Calculated properties

* rhombohedral ZrSSe in R-3m, at the lattice parameters of PtSSe: rVV10 lowest Γ-point phonon frequency excluding acoustic modes (imaginary reported as negative) 49.27 cm^-1
* hexagonal CsScS2 in P6_3/mmc, -4.5% [1-100] uniaxial strain, lateral dimensions fixed: MACE-MPA-0+D3(BJ) (machine-learned potential) lowest Γ-point phonon frequency excluding acoustic modes (imaginary reported as negative) 54.35 cm^-1
* BaInAlGe2 in P3m1: DFT-HSE06 lowest Γ-point phonon frequency excluding acoustic modes (imaginary reported as negative) 52.28 cm^-1
* LaAg2Al2 in I4/mmm, at 1.5 GPa: PET-OMAD-S (machine-learned potential) (remark: doubtful: it relaxed to a cell whose proportions differ from the given one's by over 8%) lowest Γ-point phonon frequency excluding acoustic modes (imaginary reported as negative) 89.00 cm^-1
* tetragonal ScHfTaO6 in P4_2nm: DFT-r2SCAN lowest Γ-point phonon frequency excluding acoustic modes (imaginary reported as negative) 64.18 cm^-1, ε∞ (isotropic average) 4.667, mean long-wavelength refractive index 2.160, refractive index difference ne − no 0.119
* tetragonal ZnSm2Y in P4mm, at the lattice parameters of MgSm2Y: PET-OMat-S (machine-learned potential) lowest Γ-point phonon frequency excluding acoustic modes (imaginary reported as negative) 68.50 cm^-1
* rhombohedral Ca2Rh3Cd in R-3m: DFT-HSE06 lowest Γ-point phonon frequency excluding acoustic modes (imaginary reported as negative) 60.98 cm^-1
* ScCd3AlO6 in R3m: DFT-PBEsol lowest Γ-point phonon frequency excluding acoustic modes (imaginary reported as negative) 25.77 cm^-1
* cubic ZrAuCu4 in F-43m, -0.8% biaxial strain parallel to (111): PET-MAD-S 1.6 (machine-learned potential) lowest Γ-point phonon frequency excluding acoustic modes (imaginary reported as negative) 102.0 cm^-1
* Sr4TeSe3 in R-3m: r2SCAN+D4 lowest Γ-point phonon frequency excluding acoustic modes (imaginary reported as negative) 57.78 cm^-1, ε∞ (isotropic average) 4.909, mean long-wavelength refractive index 2.216, refractive index difference ne − no -0.007
* orthorhombic In2STe2 in Imm2: DFT-r2SCAN lowest Γ-point phonon frequency excluding acoustic modes (imaginary reported as negative) 47.86 cm^-1, average lattice thermal conductivity at 300 K 3.064 W/m-K, isotropic average of the lattice thermal conductivity tensor at 300 K in the absence of isotopic disorder 3.092 W/m-K
* CsCl2 in I4/mmm, -1.5% uniaxial strain along [100], other dimensions held: DFT-PBEsol lowest Γ-point phonon frequency excluding acoustic modes (imaginary reported as negative) 20.46 cm^-1, ε∞ (isotropic average) 3.260, mean long-wavelength refractive index 1.806
* orthorhombic Be2HgSSe2 in Cmc2_1: PBE0 lowest Γ-point phonon frequency excluding acoustic modes (imaginary reported as negative) 44.55 cm^-1
* monoclinic HgBiOSe in C2: DFT-PBEsol lowest Γ-point phonon frequency excluding acoustic modes (imaginary reported as negative) 22.46 cm^-1, ε∞ (isotropic average) 12.25, mean long-wavelength refractive index 3.501
* orthorhombic MgPbTi2O6 in Pmm2: MACE-MPA-0 (machine-learned potential) lowest Γ-point phonon frequency excluding acoustic modes (imaginary reported as negative) 68.20 cm^-1
* rhombohedral lithium zirconium chloride (Li2ZrCl6) in R-3: HSE06+D3 lowest Γ-point phonon frequency excluding acoustic modes (imaginary reported as negative) 88.53 cm^-1
* antiperovskite Sc3InN in Pm-3m: MACE-MPA-0 (machine-learned potential) lowest Γ-point phonon frequency excluding acoustic modes (imaginary reported as negative) 137.1 cm^-1
* tetragonal MgNbCo2 in P4/mmm, at the lattice parameters of MgNbPt2: PET-OMat-S (machine-learned potential) lowest Γ-point phonon frequency excluding acoustic modes (imaginary reported as negative) 85.71 cm^-1
* monoclinic Sr2CrNbO6 in C2/m: DFT-PBEsol (remark: not the ground state) lowest Γ-point phonon frequency excluding acoustic modes (imaginary reported as negative) 30.34 cm^-1
* tetragonal Al5As4Sb in I-4: PET-OMat-S (machine-learned potential) lowest Γ-point phonon frequency excluding acoustic modes (imaginary reported as negative) 97.55 cm^-1, average lattice thermal conductivity at 300 K 36.68 W/m-K, κ_lat ⊥ c at 300 K 36.97 W/m-K, c-axis lattice thermal conductivity at 300 K 36.10 W/m-K, isotropic average of the lattice thermal conductivity tensor at 300 K in the absence of isotopic disorder 37.02 W/m-K
* orthorhombic tantalum pentoxide (Ta2O5) in Pmmn, at the lattice parameters of V2O5: r2SCAN+D3(BJ) lowest Γ-point phonon frequency excluding acoustic modes (imaginary reported as negative) 34.98 cm^-1
* tetragonal SrPdSi3 in I4mm: DFT-HSE06 lowest Γ-point phonon frequency excluding acoustic modes (imaginary reported as negative) 128.1 cm^-1
* monoclinic WMoSiGe3 in Cm, uniaxial strain ∥ [100]: +0.5%: DFT-r2SCAN lowest Γ-point phonon frequency excluding acoustic modes (imaginary reported as negative) 123.4 cm^-1
* VBiO5 in C2/c, on the lattice of VSbO5: PET-OMAD-S (machine-learned potential) lowest Γ-point phonon frequency excluding acoustic modes (imaginary reported as negative) 26.33 cm^-1